Calculated properties

Compound  Case  Method  Remark  Dissociation energy at 0 K [eV]
gas-phase dissociation Ta(NEt)H3⁺ → Ta(NEt)H2 + H⁺  -  ωB97M-V//ωB97X-D3(BJ)  not checked against measurements  7.63
gas-phase fragmentation of TaO⁺ to O⁺ and neutral Ta  -  ωB97M-V//ωB97X-D3(BJ)  not checked against measurements; includes a large, rough spin-orbit shift; an atom's spin-orbit lowering may be too small  13.39
the gas-phase dissociation Ta(NtBu)H2⁺ → Ta(NtBu)H + H⁺  -  ωB97M-V//ωB97X-D3(BJ)  not checked against measurements; a ground state's spin is unsure; spin-contaminated; lacks the spin-orbit correction  9.85
gas-phase reaction SnH3(NH2)⁻ → SnH3 + NH2⁻  -  ωB97M-V//ωB97X-D3(BJ)  not checked against measurements; the ion is at best metastable  2.12
the gas-phase dissociation MgH(tBu)⁺ → MgH⁺ + tBu  -  ωB97M-V//ωB97X-D3(BJ)  not checked against measurements  1.70
gas-phase dissociation TiF4(thf)⁺ (in loosely held pieces) → TiF3(thf) + F⁺  thf: tetrahydrofuran  ωB97M-V//ωB97X-D3(BJ)  not checked against measurements  12.93
the gas-phase dissociation InF(OH)2⁻ → In(OH)2 + F⁻  -  ωB97M-V//ωB97X-D3(BJ)  not checked against measurements  2.90
the gas-phase dissociation HfEt(NMe2)⁺ (rearranged) → HfEt⁺ (rearranged) + NMe2  -  ωB97M-V//ωB97X-D3(BJ)  not checked against measurements; spin-contaminated  4.28
gas-phase dissociation nacnac⁺ (rearranged) → CH3NC(CH3)CHCCH3 + NMe⁺ (rearranged)  parent molecule: the neutral radical of the N,N'-dimethyl-2,4-pentanediiminato ligand  ωB97M-V//ωB97X-D3(BJ)  not checked against measurements  7.31
removal of one neutral oxygen atom from MoO2Br2⁺ in vacuum to leave MoOBr2⁺  -  ωB97M-V//ωB97X-D3(BJ)  not checked against measurements  3.88
the gas-phase dissociation SiF2ClBr⁺ → SiF2Cl⁺ + Br  -  ωB97M-V//ωB97X-D3(BJ)  not checked against measurements  1.33
SH elimination from gaseous La(SH)3⁺ yielding La(SH)2⁺  -  ωB97M-V//ωB97X-D3(BJ)  not checked against measurements  1.29
the gas-phase dissociation MoO(OEt)⁺ → Mo(OEt) + O⁺  -  ωB97M-V//ωB97X-D3(BJ)  not checked against measurements  12.90
Ru(C4H6)(CO)⁻(g) → Ru(C4H6)⁻(g) + CO(g)  ligand: butadiene  ωB97M-V//ωB97X-D3(BJ)  not checked against measurements  2.66
formation of the Cl⁺ fragment ion from gaseous HfCl2⁺ by neutral loss of HfCl  -  ωB97M-V//ωB97X-D3(BJ)  not checked against measurements  10.58
bond cleavage in gaseous CuF(OH)⁻ yielding Cu(OH)⁻ and a neutral F atom  -  ωB97M-V//ωB97X-D3(BJ)  not checked against measurements; the double hybrid and the other functionals disagree  5.93
gas-phase reaction RuI4⁻ → RuI3 + I⁻  -  ωB97M-V//ωB97X-D3(BJ)  not checked against measurements; the double hybrid and the other functionals disagree; a ground state's spin is unsure  2.40
removal of one neutral silicon atom from HNSi⁺ in vacuum to leave NH⁺  parent molecule: iminosilylene  ωB97M-V//ωB97X-D3(BJ)  not checked against measurements; a ground state's spin is unsure  10.01
the gas-phase dissociation MoO2MeCl⁺ (rearranged) → MoO2Me + Cl⁺  -  ωB97M-V//ωB97X-D3(BJ)  not checked against measurements  8.17
the gas-phase dissociation SiMe2(OMe)2⁺ → SiMe(OMe)2 + CH3⁺  -  ωB97M-V//ωB97X-D3(BJ)  not checked against measurements  4.62
bond cleavage in gaseous SnHI⁻ yielding SnI⁻ and a neutral H atom  -  ωB97M-V//ωB97X-D3(BJ)  not checked against measurements  2.59
gas-phase dissociation SiCl2(NMe2)⁻ → SiCl2 + NMe2⁻  -  ωB97M-V//ωB97X-D3(BJ)  not checked against measurements  4.03
the gas-phase dissociation TaHCl⁺ → TaH⁺ + Cl  -  ωB97M-V//ωB97X-D3(BJ)  not checked against measurements  4.61
gas-phase dissociation SiH3(NsBu2)⁺ → SiH3 + NsBu2⁺ (rearranged)  -  ωB97M-V//ωB97X-D3(BJ)  not checked against measurements  0.66
gas-phase dissociation Mg(NH2)(NEtMe)⁺ → Mg(NEtMe) + NH2⁺  -  ωB97M-V//ωB97X-D3(BJ)  not checked against measurements  7.67
bond cleavage in gaseous WSCl⁻ yielding WCl⁻ and a neutral S atom  -  ωB97M-V//ωB97X-D3(BJ)  not checked against measurements; a ground state's spin is unsure  6.02
gas-phase reaction TiF2Cl⁻ → TiF2 + Cl⁻  -  ωB97M-V//ωB97X-D3(BJ)  not checked against measurements; a ground state's spin is unsure  2.62
gas-phase dissociation CH2FCN⁻ (much stretched) → CH2CN + F⁻  parent molecule: fluoroacetonitrile  ωB97M-V//ωB97X-D3(BJ)  not checked against measurements  0.90
the gas-phase dissociation AlH(OH2)⁻ (in loosely held pieces) → AlH⁻ + H2O  -  ωB97M-V//ωB97X-D3(BJ)  not checked against measurements  0.39
formation of the Br⁺ fragment ion from gaseous CFBr2⁺ by neutral loss of CFBr  -  ωB97M-V//ωB97X-D3(BJ)  not checked against measurements  5.58
gas-phase dissociation Ir(C5Me5)(C2H4)2⁺ → Ir(C2H4)2⁺ + C5Me5  -  ωB97M-V//ωB97X-D3(BJ)  not checked against measurements; a ground state's spin is unsure  5.01
gas-phase dissociation Ta(O)H(OiPr)2⁻ → TaO(OiPr)2 + H⁻  -  ωB97M-V//ωB97X-D3(BJ)  not checked against measurements; the ion is at best metastable; a dipole-bound anion wouldn't show in this basis  2.72